Formula; Space group; System; observed; Theory; Result
Pd3NiMg4; R-3m; NM calculation; -; r2SCAN; volume 15.2 Å³/atom
MoTi; Cmmm; -; -; r2SCAN; "modulus of rigidity 42 GPa; elastic modulus (E) 117 GPa"
orthorhombic lanthanum orthoferrite; -; start: r²SCAN; -; spin-polarised G0W0 from r²SCAN; G0W0 quasiparticle energy of the lowest unoccupied d level measured from EC (r2SCAN start) 0.00 eV
Pb4AuRb3; Pmmn; -; -; HSE06; calculated band gap 0.67 eV
IrVI6; P-31m; -; -; r²SCAN+D4; "chain binding energy 133 meV/Å; formation energy of a single chain from the most stable bulk polymorph 171 meV/Å"
AgZn2GaS4; I-4; -; -; r²SCAN+rVV10; volume 20.2 Å³/atom
Sr(N3)2 (strontium azide); Fddd; -; bulk modulus 26 GPa; HSE06; "bulk modulus calculated with the HSE06 hybrid functional 38.5 GPa; shear modulus calculated with the HSE06 hybrid functional 18 GPa; Young's modulus calculated with HSE06 47 GPa"
ordered MgGeAs1.5P0.5; C2; (310) surface; -; r2SCAN; surface energy γ 0.77 J/m^2